First-principles data

Ta2PtSe6 (C2/m) was studied in r2SCAN+rVV10, where its Pt 5d projected DOS at the Fermi level (states/eV per Pt atom) equals 0.096, its Ta 5d projected DOS at the Fermi level (states/eV per Ta atom) equals 0.37 and its Se 4p projected DOS at the Fermi level (states/eV per Se atom) equals 0.055.

Within r2SCAN meta-GGA, LaNiZnGa₂ (Imm2, #44) is found to have a La 5d projected DOS at the Fermi level (states/eV per La atom) of 0.83, a La 4f projected DOS at the Fermi level (states/eV per La atom) of 0.092, a Ni 3d projected DOS at the Fermi level (states/eV per Ni atom) of 0.64, a Zn 3d projected DOS at the Fermi level (states/eV per Zn atom) of 0.014, a Ga 4s projected DOS at the Fermi level (states/eV per Ga atom) of 0.041 and a Ga 4p projected DOS at the Fermi level (states/eV per Ga atom) of 0.39.

Within r2SCAN+rVV10, Y₂MgBi (P4/mmm, #123) is found to have an Y 4d projected DOS at the Fermi level (states/eV per Y atom) of 0.23, a Bi 6s projected DOS at the Fermi level (states/eV per Bi atom) of 0.017 and a Bi 6p projected DOS at the Fermi level (states/eV per Bi atom) of 0.017.

Within r2SCAN meta-GGA, NiTeS₂ (R3̄m, #166) is found to have a Ni 3d projected DOS at the Fermi level (states/eV per Ni atom) of 0.37, a Te 5s projected DOS at the Fermi level (states/eV per Te atom) of 0.039, a Te 5p projected DOS at the Fermi level (states/eV per Te atom) of 0.64 and a S 3p projected DOS at the Fermi level (states/eV per S atom) of 0.38.

PuPt₅ (F4̄3m, #216) was studied in r2SCAN meta-GGA, where its Pu 6d projected DOS at the Fermi level (states/eV per Pu atom) equals 0.45, its Pu 5f projected DOS at the Fermi level (states/eV per Pu atom) equals 1.27 and its Pt 5d projected DOS at the Fermi level (states/eV per Pt atom) equals 0.56.

Within r2SCAN meta-GGA, ZrPt₉Sb₂ (P4/mmm, #123) is found to have a Zr 4d projected DOS at the Fermi level (states/eV per Zr atom) of 0.20, a Pt 5d projected DOS at the Fermi level (states/eV per Pt atom) of 0.54, a Sb 5s projected DOS at the Fermi level (states/eV per Sb atom) of 0.045 and a Sb 5p projected DOS at the Fermi level (states/eV per Sb atom) of 0.56.

Within r2SCAN meta-GGA, La2Zn2In3 (Cmcm) is found to have a La 5d projected DOS at the Fermi level (states/eV per La atom) of 0.56, a La 4f projected DOS at the Fermi level (states/eV per La atom) of 0.053, a Zn 3d projected DOS at the Fermi level (states/eV per Zn atom) of 0.005, an In 5s projected DOS at the Fermi level (states/eV per In atom) of 0.012 and an In 5p projected DOS at the Fermi level (states/eV per In atom) of 0.21.

Within r2SCAN meta-GGA, Ti₃TaGa₂C₂ (P3m1, #156) is found to have a Ti 3d projected DOS at the Fermi level (states/eV per Ti atom) of 0.62, a Ta 5d projected DOS at the Fermi level (states/eV per Ta atom) of 0.64, a Ga 4s projected DOS at the Fermi level (states/eV per Ga atom) of 0.017, a Ga 4p projected DOS at the Fermi level (states/eV per Ga atom) of 0.13 and a C 2p projected DOS at the Fermi level (states/eV per C atom) of 0.028.